Calculated properties

We ran r2SCAN+rVV10 on tris(tert-butoxy)(hydroxy)silane adsorbed on amorphous Si3N4, surface groups: 4.3 NH2/nm² + 4.3 NH/nm² (surface cell area 1.16 nm²) (remark: crowded by its periodic images; one patch of a glass that a learned potential made; the slab has a lower form) and found that its shortest distance from the molecule's H to the surface's N is 1.81 Å, its shortest distance from the molecule's O to the surface's H is 2.13 Å, its elongation of the molecule's most stretched O-H bond on adsorption is 4 % and its net Bader charge of the adsorbed molecule is -0.05 e.